First-principles data

* CaNi2(O2)(PO4)2 (Fddd): r²SCAN+U product of resistivity and electron mean free path along the least favourable axis 63.8 ×10⁻¹⁶ Ω m², spin polarisation of the current 100 %
* La3AgO (Cmcm): r²SCAN+rVV10 product of resistivity and electron mean free path along the least favourable axis 53.2 ×10⁻¹⁶ Ω m²
* AgBaCa2 (P4/mmm): DFT (r2SCAN) product of resistivity and electron mean free path along the least favourable axis 205 ×10⁻¹⁶ Ω m²
* PSnSr4 (P4/mmm): DFT (r2SCAN) product of resistivity and electron mean free path along the least favourable axis 143 ×10⁻¹⁶ Ω m²
* ordered Ba2Mg0.5Cd0.5 (P4/mmm): DFT (r2SCAN) product of resistivity and electron mean free path along the least favourable axis 140 ×10⁻¹⁶ Ω m²
* Ba4Ga2O (P2_1/m): r²SCAN+rVV10 product of resistivity and electron mean free path along the least favourable axis 65.6 ×10⁻¹⁶ Ω m², spin polarisation of the current -7 %
* AgAu2Ba6P (R3): DFT (r2SCAN) product of resistivity and electron mean free path along the least favourable axis 129 ×10⁻¹⁶ Ω m², spin polarisation of the current 28 %
* AuBa2Mg (R3m): r²SCAN+rVV10 product of resistivity and electron mean free path along the least favourable axis 50.7 ×10⁻¹⁶ Ω m²
* CLaY (C2/m): r²SCAN+rVV10 product of resistivity and electron mean free path along the least favourable axis 78.4 ×10⁻¹⁶ Ω m², spin polarisation of the current 16 %
* CCoLa4 (P2/m): r²SCAN+rVV10 product of resistivity and electron mean free path along the least favourable axis 91.0 ×10⁻¹⁶ Ω m²
* Ba4AuO (I41/a): DFT (r2SCAN) product of resistivity and electron mean free path along the least favourable axis 167 ×10⁻¹⁶ Ω m²
* Co3Lu (R-3m): DFT (r2SCAN) product of resistivity and electron mean free path along the least favourable axis 17.6 ×10⁻¹⁶ Ω m², spin polarisation of the current 54 %